Simulation summary

Calculations on cubic Nb6MoRu (space group Pm-3) with r2SCAN meta-GGA yield a reflectance at a wavelength of 450 nm of 65 %, a reflectance at a wavelength of 550 nm of 68 %, a reflectance at a wavelength of 633 nm of 66 % and a reflectance at a wavelength of 650 nm of 66 %.
Calculations on CaAg8 (space group I4/mmm) with r2SCAN meta-GGA yield a reflectance at a wavelength of 450 nm of 81 %, a reflectance at a wavelength of 550 nm of 83 %, a reflectance at a wavelength of 633 nm of 85 % and a reflectance at a wavelength of 650 nm of 85 %.
Calculations on rhombohedral Ta2V3Ga (space group R-3m) with r2SCAN meta-GGA yield a reflectance at a wavelength of 450 nm of 53 %, a reflectance at a wavelength of 550 nm of 60 %, a reflectance at a wavelength of 633 nm of 59 % and a reflectance at a wavelength of 650 nm of 59 %.
With r2SCAN meta-GGA, we obtain for HfTiBiAs (space group P-6m2) a reflectance at a wavelength of 450 nm of 52 %, a reflectance at a wavelength of 550 nm of 47 %, a reflectance at a wavelength of 633 nm of 47 % and a reflectance at a wavelength of 650 nm of 46 %.
Calculations on cubic Mg2Pd (space group Fd-3m) with r2SCAN meta-GGA yield a reflectance at a wavelength of 450 nm of 57 %, a reflectance at a wavelength of 550 nm of 66 %, a reflectance at a wavelength of 633 nm of 73 % and a reflectance at a wavelength of 650 nm of 74 %.
With r2SCAN+rVV10, we obtain for trigonal BiPtTe (space group P3m1) a reflectance at a wavelength of 450 nm of 65 %, a reflectance at a wavelength of 550 nm of 62 %, a reflectance at a wavelength of 633 nm of 56 % and a reflectance at a wavelength of 650 nm of 56 %.
With r2SCAN meta-GGA, we obtain for Ca2Pt4Ge3P (space group P-4m2) a reflectance at a wavelength of 450 nm of 44 %, a reflectance at a wavelength of 550 nm of 55 %, a reflectance at a wavelength of 633 nm of 62 % and a reflectance at a wavelength of 650 nm of 63 %.
With r2SCAN meta-GGA, we obtain for rhombohedral Y3ScAl8 (space group R3m) a reflectance at a wavelength of 450 nm of 55 %, a reflectance at a wavelength of 550 nm of 64 %, a reflectance at a wavelength of 633 nm of 62 % and a reflectance at a wavelength of 650 nm of 61 %.
With r2SCAN meta-GGA, we obtain for SrNiAlSi2 (space group I-4m2) a reflectance at a wavelength of 450 nm of 43 %, a reflectance at a wavelength of 550 nm of 48 %, a reflectance at a wavelength of 633 nm of 44 % and a reflectance at a wavelength of 650 nm of 44 %.
With r2SCAN meta-GGA, we obtain for ScTiPt6 (space group P4/mmm) a reflectance at a wavelength of 450 nm of 61 %, a reflectance at a wavelength of 550 nm of 63 %, a reflectance at a wavelength of 633 nm of 57 % and a reflectance at a wavelength of 650 nm of 57 %.
With r2SCAN meta-GGA, we obtain for Zr2TiV (space group Fm-3m) a reflectance at a wavelength of 450 nm of 48 %, a reflectance at a wavelength of 550 nm of 44 %, a reflectance at a wavelength of 633 nm of 48 % and a reflectance at a wavelength of 650 nm of 49 %.
With r2SCAN meta-GGA, we obtain for tetragonal Ba2Cu3GaSn4 (space group P-4m2) a reflectance at a wavelength of 450 nm of 48 %, a reflectance at a wavelength of 550 nm of 50 %, a reflectance at a wavelength of 633 nm of 50 % and a reflectance at a wavelength of 650 nm of 50 %.
Calculations on tetragonal Ti4Ir5Cu (space group P4/mmm) with r2SCAN meta-GGA yield a reflectance at a wavelength of 450 nm of 55 %, a reflectance at a wavelength of 550 nm of 53 %, a reflectance at a wavelength of 633 nm of 51 % and a reflectance at a wavelength of 650 nm of 51 %.
Calculations on Mg2Ag3Au2 (space group C2/m) with r2SCAN meta-GGA yield a reflectance at a wavelength of 450 nm of 68 %, a reflectance at a wavelength of 550 nm of 81 %, a reflectance at a wavelength of 633 nm of 86 % and a reflectance at a wavelength of 650 nm of 86 %.
Calculations on tetragonal Nb2VPd (space group P4/mmm) with r2SCAN meta-GGA yield a reflectance at a wavelength of 450 nm of 57 %, a reflectance at a wavelength of 550 nm of 67 %, a reflectance at a wavelength of 633 nm of 65 % and a reflectance at a wavelength of 650 nm of 65 %.
With r2SCAN meta-GGA, we obtain for hexagonal Zr5Ge3Si (space group P63/mcm) a reflectance at a wavelength of 450 nm of 46 %, a reflectance at a wavelength of 550 nm of 51 %, a reflectance at a wavelength of 633 nm of 53 % and a reflectance at a wavelength of 650 nm of 53 %.